Computed values

Formula, Symmetry, Case, Method, Surface energy γ [J/m2]
TaSi2C3 (11-20) surface, P3m1, film 9.5 angstroms in thickness, PET-OMat-S (machine-learned potential), 2.0
ordered Ta0.5Nb0.5N (110) surface, Cmc2_1, film 8.2 angstroms in thickness, DFT (PBEsol), 3.2
Li2TaNbN4 (010) surface, C2/m, film 6.1 angstroms in thickness, DFT (LDA), 2.0
KAgBr2, P-3m1, "(10-10) surface, 11.0 Å film", DFT (PBEsol), 0.1